Simulation summary

With r2SCAN+U, we obtain for V6BaO11 (space group Cmcm) a V–O nearest-neighbor distance of 1.84 Å and a Ba–O nearest-neighbor distance of 2.81 Å.
Calculations on α-Mo3Bi2O12 with r2SCAN yield a Mo–O nearest-neighbor distance of 1.70 Å and a Bi–O nearest-neighbor distance of 2.17 Å.